MoReS$_{2}$Se$_{2}$ in Pm, #6 was studied in TPSS, where its density of states within about 0.4 eV of the Fermi level equals 0.182 states/eV per atom.